In experiments on LiYF4 (I41/a), the density is 3.99 g/cm³ (scheelite). With r²SCAN, we obtain for scheelite lithium yttrium fluoride a density of 4.00 g cm⁻³, a ΔE vs. competing phases of -10 meV/atom and an energy of cohesion of 5.59 eV per atom.

With r²SCAN, we obtain for monoclinic lanthanum orthotantalate [P21/c, No. 14] a density of 7.78 g cm⁻³, a ΔE vs. competing phases of -54 meV/atom and an energy of cohesion of 7.40 eV per atom.